Calculated properties

bare (100) face of Si with tilted dimers in p(2×2) periodicity, one impact of a neutral 25 eV F atom, normal incidence, impact parameter 1.79 Å to a topmost Si and 0.84 Å to a second Si 1.4 Å below the top, T = 0 K, at maximum force on the projectile
functional: r²SCAN molecular dynamics
remark: one trajectory, not a mean
force on the projectile: 42.1 eV/Å
distance from the projectile to the nearest Si atom: 1.22 Å
depth of the projectile (below the host's highest atom, negative above it): 0.77 Å
kinetic energy of the projectile: 16.98 eV